Relaxed structures from a DFT study of a free-standing (011) film of 8 cation layers cut from polar orthorhombic (Pca21) ZrO2; polar axis c, with 2 H2O taken up on each face per 38 Å² cell

They can include metastable forms, forms that only their symmetry keeps from distorting, and reference structures, such as a clean host or a free molecule. Many lattices were held, and may come from another functional. Learned potentials proposed many of the starting structures, and made any amorphous part.

A film (8 H, 36 O and 16 Zr atoms), relaxed in r2SCAN+rVV10:
60
Lattice="5.2732 0 0 0 7.1749 0 0 0 31.8" pbc="T T F"
H 0.798 3.57 7.003
H 4.767 6.994 6.995
H 0.095 4.922 7.512
O 0.107 3.903 7.582
O 5.27 6.492 7.642
H 3.158 4.618 8.815
O 1.447 1.731 9.413
O 4.16 1.656 9.396
Zr 0.217 0.066 9.576
O 3.63 4.571 9.65
Zr 0.215 3.348 9.834
O 1.023 5.27 9.821
Zr 2.894 1.652 11.06
O 4.088 6.9 11.09
O 1.452 0.079 11.358
Zr 2.49 5.391 11.37
O 4.46 2.983 11.541
O 1.721 3.363 11.485
O 3.797 5.143 12.99
O 3.373 1.136 13.122
O 1.186 5.382 13.085
Zr 5.109 7.06 13.074
Zr 0.151 3.562 13.278
O 0.76 1.585 13.603
O 4.152 3.35 14.831
Zr 2.534 1.725 14.939
O 1.537 3.589 14.917
Zr 2.815 5.236 14.914
O 4.55 6.543 14.976
O 1.889 6.952 15.359
O 3.815 1.547 16.576
O 1.201 1.796 16.725
Zr 5.147 3.419 16.793
O 3.409 4.723 16.815
Zr 0.145 7.152 16.788
O 0.79 5.173 17.133
O 4.079 6.924 18.356
O 1.429 0.009 18.546
Zr 2.777 1.642 18.469
O 4.537 2.864 18.644
Zr 2.47 5.355 18.567
O 1.841 3.374 18.94
O 3.865 5.103 20.094
Zr 5.062 7.002 20.319
O 3.338 1.064 20.382
O 1.252 5.409 20.415
Zr 0.155 3.533 20.51
O 0.763 1.542 20.828
O 3.946 3.278 21.863
Zr 2.851 5.152 21.971
Zr 2.468 1.789 22.13
O 1.454 3.569 22.18
O 4.45 6.453 22.168
O 1.817 6.926 22.709
H 0.843 6.789 22.786
O 2.967 2.027 24.114
O 3.173 4.615 24.161
H 3.116 3.605 24.277
H 4.059 4.875 24.434
H 2.668 1.432 24.805

A film (8 H, 36 O and 16 Zr atoms), relaxed in r2SCAN+rVV10:
60
Lattice="5.2732 0 0 0 7.1749 0 0 0 31.6" pbc="T T F"
H 4.595 6.982 7.005
H 4.727 3.451 7.054
H 5.269 4.903 7.482
O 0.141 3.896 7.558
O 5.095 6.466 7.641
H 3.21 4.757 8.815
O 4.162 1.676 9.332
O 1.448 1.718 9.388
Zr 0.203 0.072 9.541
O 3.604 4.531 9.662
Zr 0.224 3.354 9.795
O 1.021 5.28 9.756
Zr 2.89 1.66 11.011
O 4.072 6.916 11.043
O 1.437 0.082 11.333
Zr 2.474 5.397 11.345
O 4.469 2.964 11.499
O 1.715 3.368 11.455
O 3.782 5.143 12.949
O 1.165 5.383 13.05
Zr 5.1 7.067 13.031
O 3.364 1.144 13.084
Zr 0.14 3.561 13.238
O 0.748 1.584 13.578
O 4.148 3.36 14.799
Zr 2.532 1.732 14.902
O 1.532 3.588 14.874
Zr 2.808 5.23 14.898
O 4.54 6.543 14.933
O 1.884 6.957 15.317
O 3.812 1.552 16.543
O 1.196 1.801 16.696
Zr 0.152 7.152 16.719
Zr 5.14 3.429 16.76
O 3.398 4.72 16.793
O 0.793 5.176 17.095
O 4.078 6.911 18.284
Zr 2.771 1.647 18.446
O 1.416 0.006 18.508
O 4.519 2.886 18.616
Zr 2.483 5.349 18.586
O 1.838 3.379 18.916
O 3.857 5.152 20.134
Zr 5.107 7.02 20.164
O 3.337 1.007 20.325
O 1.223 5.424 20.382
Zr 0.143 3.549 20.474
O 0.759 1.536 20.75
O 3.952 3.244 21.824
Zr 2.474 1.793 22.09
O 1.437 3.561 22.132
Zr 2.835 5.075 22.094
O 4.518 6.519 22.15
H 0.002 6.657 22.748
O 1.815 6.921 22.708
H 2.066 7.006 23.643
O 2.845 1.702 24.039
O 3.12 4.852 24.041
H 3.049 2.549 24.458
H 3.865 5.091 24.595
